DFT results

Within r2SCAN, carborundum (Pnnm) is found to have a mass per unit volume of 3.18 g/cc, a ΔE vs. competing phases of 40 meV/atom and an atomisation energy per atom of 6.40 eV atom⁻¹. As measured, SiC (4-layer polytype, P63mc) has a density of 3.2 g/cm³ (ceramic, sintered, mixed 4H/6H, powder with 1.69 wt% O). As measured, SiC (phase not stated) has a cohesive energy of 1227 kJ/mol (0 K).
Within PBE, BaAuSn (Pnma) is found to have a magnetic moment per atom of 0.00 Bohr magnetons per atom.
CsRbPtGe (P3m1) was studied in r2SCAN+rVV10, where its average volume per atom equals 36.8 Å^3/atom.
PbTi(BO3)2 (R-3) was studied in r2SCAN+rVV10, where its magnetic moment per atom equals 0.00 Bohr magnetons per atom.
Within r2SCAN, LaOsGe (P4/nmm) is found to have a mass per unit volume of 9.95 g/cc, a ΔE vs. competing phases of 83 meV/atom, an atomisation energy per atom of 5.86 eV atom⁻¹ and a D(EF) of 0.80 per eV per atom.
Within RPBE, a (010) slab of CaCuAl2 (Cmcm) is found to have an Ead of H using RPBE of -0.37 eV, an Ead of N using RPBE of -0.59 eV and a ΔE_H* − ΔE_N* (RPBE) of 0.22 eV.
Zn-doped GaAs (10^18 cm⁻³) grown at 650 °C with an anion share of 0.3 was studied in our DFT code (r2SCAN) (remark: an upper limit), where its log10 of the number of compensating elementary charges per cm³ equals 12.
Within our DFT code (PBEsol), ZrO2: monoclinic ZrO2 with 1 Nb added, and 2 O and 1 Zr removed, in charge state +2, structure 4c793f is found to have an E − E_start of -0.15 eV.
Within our DFT code (PBE-D3), chabazite-type SiGeO4 with 12 bridging CH2 groups is found to have an optical refractive index of 1.587, a relative static permittivity εr(0) of 3.78 and a volumetric mass density of 1.96 g/cc.
L21 Co2TiSi was studied in r2SCAN, where its average volume per atom equals 11.7 Å^3/atom.
Within r2SCAN, RuBe2Si (Fm-3m) is found to have a magnetic moment per atom of 0.00 Bohr magnetons per atom.
rubidium fluosilicate (Fm-3m) was studied in r2SCAN, where its average volume per atom equals 16.5 Å^3/atom.
K2Sn2S5 (C2/c) was studied in HSE06+D3, where its magnetic moment per atom equals 0.00 Bohr magnetons per atom.
Within r2SCAN, the (10-10) surface of Ni2ZrGa (P63/mmc) (no spin) is found to have a specific surface energy of 2.22 J/m².
Ti3V2Ga3 (P63/mcm) was studied in r2SCAN, where its theoretical bandgap energy equals 0.00 eV.
Mg-doped GaP (1.2×10¹⁵ cm⁻³) under +0.52% strain was studied in VASP (r2SCAN) (remark: the next with an even envelope), where its separation from the next energy level equals 30.0 meV.